Simulation summary

With r2SCAN+rVV10, we obtain for an atomically thin sheet of Ti2N2ClBr in Pmm2 (number of layers: 2) a theoretical band gap of 0.52 eV.
Calculations on an atomically thin sheet of ScNbSe$_{4}$ in P2/m (1 layer) with rVV10 yield a theoretical band gap of 0.00 eV.
Calculations on CdMg$_{5}$Se$_{6}$ in P3m1 with HSE03 yield a theoretical band gap of 2.75 eV.
With PBE0@PBE, we obtain for the (100) surface of SiO2 in I41/amd (3.5 Å film) a theoretical band gap of 7.60 eV. In the lab, bulk SiO2 (phase not stated) shows a band gap of 9.0 eV (300 K).